Formula  Space group  System  Theory  Remark  Vacuum work function [eV]
Ag$_2$SbTe$_2$Se  Cmc2$_1$, orthorhombic  (110) face, 12.4 Å slab  r2SCAN+rVV10  -  5.3
GaCuAu$_4$  -  (010) thin film, ~11 Å thick ({001} of the parent tetragonal lattice), outermost Au replaced by Ag  DFT-PBEsol  doubtful  4.4
InPd$_2$Ti  P6$_3$/mmc, hexagonal  (10$\bar{1}$0) face, 11.4 Å slab  optPBE-vdW  -  4.7
Ru$_6$Hf$_2$C  Fm$\bar{3}$m, cubic  (111) face, 13.7 Å slab  hybrid DFT (HSE06)  -  4.5
Al$_2$GaPdRh$_2$Hf$_3$  Amm2, orthorhombic  (010) face, 12.4 Å slab  DFT-PBEsol  -  4.3
Nb2S  C2/m  (100) surface, 20.4 Å film  SG4  -  3.8
CdLu  -  (110) thin film, ca. 13 Å thick, outermost cadmium exchanged for mercury  WC  -  3.1
GaZnCuIr  I$\bar{4}$m2, tetragonal  (100) face, 3.8 Å slab  r2SCAN+SOC  doubtful  4.3
Zr2Ti2N3  C2/m  (110) surface, 9.0 Å film  DFT-PBEsol  -  3.2
HfCu$_2$P$_2$  P$\bar{3}$m1, trigonal  (10$\bar{1}$1) face, 8.6 Å slab  DFT (LDA)  -  5.5
In$_2$Ni$_2$Ca  I4/mmm, tetragonal  (100) face, 8.6 Å slab  DFT (r2SCAN)  -  4.0
SnTaZr$_2$Se$_8$  -  neutral Ta-on-Zr antisite defect (site 1 of 2) in a sheet, simulation box of 36 atoms  MS-B86bl  -  5.3
Ga$_3$PdPt$_2$Mg$_3$  P$\bar{6}$2m, hexagonal  (10$\bar{1}$0) face, 18.1 Å slab  HSEsol  -  3.9
Mo$_2$WNb$_3$  Cm, monoclinic  (010) face, 9.6 Å slab  DFT (r2SCAN)  -  3.9
Ti$_4$HfC$_5$  I4/mmm, tetragonal  (110) face, 8.7 Å slab  optB88-vdW  -  4.6
CoPd2  I4/mmm  (001) surface, 22.2 Å film  DFT (r2SCAN)  -  4.7
Sc4Au3Ge  R-3m  (10-10) surface, 6.8 Å film  DFT (r2SCAN)  -  3.4
La4Sn2O  I4/mmm  (100) surface, 12.1 Å film  hybrid DFT (HSE06)  -  2.8
CuPd$_8$Si$_2$  Immm, orthorhombic  (001) face, 11.4 Å slab  DFT (r2SCAN)  -  5.0
GaCoTi$_2$  P4/mmm, tetragonal  (110) face, 5.9 Å slab  AM05  -  3.6
NbHf$_4$N$_5$  I4/m, tetragonal  (001) face, 9.0 Å slab  DFT (r2SCAN)  -  2.2
Mo$_3$CrC$_2$N$_2$  P3m1, trigonal  (11$\bar{2}$0) face, 5.6 Å slab  r2SCAN+rVV10  -  4.2
InZnAg$_2$  I4/mmm, tetragonal  (100) face, 8.3 Å slab  hybrid DFT (HSE06)  -  4.2
BaPtNiAl5  Imm2  (100) surface, 8.2 Å film  DFT-PBEsol  -  3.9
Sn$_2$AuCo$_3$  -  (10$\bar{1}$0) thin film, ≈11-Å-thick layer with the outermost Sn substituted by Si, indices in the ordered crystal's lattice basis  DFT-PBEsol  -  4.8
PdSr$_2$Ba  Cmcm, orthorhombic  (001) face, 20.7 Å slab  r2SCAN+SOC  -  2.5
W$_2$ZrHfC$_4$  C2/m, monoclinic  (010) face, 7.9 Å slab  r2SCAN+SOC  -  3.7
Ga$_3$Co$_4$Hf$_2$  C2/m, monoclinic  (110) face, 11.1 Å slab  hybrid DFT (HSE06)  doubtful  3.4
PdRu$_3$Zr$_2$Si$_3$  Amm2, orthorhombic  (010) face, 5.4 Å slab  HSE12s  -  3.8
UBaTe$_4$  C2/m, monoclinic  (100) face, 12.3 Å slab  DFT (r2SCAN)  -  4.3
Sn$_2$InAg$_3$  Cmcm, orthorhombic  (010) face, 8.5 Å slab  DFT (LDA)  -  4.6
PdAu2Sn2Sb2  C2/m  (110) surface, 7.9 Å film  HISS+SOC  -  4.6